When Ag4 Fe2 O5 (space group Fddd) is calculated with PBE+U, the magnetic moment is 0.00 μB per atom.
When Fe1 Ni1 Pt2 (space group Cmmm) ((001) in-plane biaxial strain of +2%, no out-of-plane cell relaxation) is calculated with DFT (PBE), the magnetic moment is 0.00 μB per atom.
We ran DFT (PBEsol) on Co1 Hf2 Ni3 Si4 (space group C222) and found that its magnetic moment is 0.08 μB per atom.
We ran MS2 on Al1 La2 O6 Ru1 (space group I4/m) (under biaxial strain of +1.5% in the (001) plane) and found that its magnetic moment is 0.10 μB per atom.
We ran r2SCAN meta-GGA on Ba5 C1 Ni4 O13 (space group Pm) and found that its magnetic moment is 0.18 μB per atom.
We ran DFT (PBE) on Ag9 Ni1 Sn3 (space group P31m) and found that its magnetic moment is 0.00 μB per atom.
When Mn1 Se4 Sr1 Ti1 (space group Imma) (under biaxial strain of +3% in the (001) plane) is calculated with DFT (PBEsol), the magnetic moment is 0.71 μB per atom.
We ran DFT (PBE) on Fe1 La2 O6 Sc1 (space group P4/mmm) (pressurized to 5 GPa) and found that its magnetic moment is 0.24 μB per atom.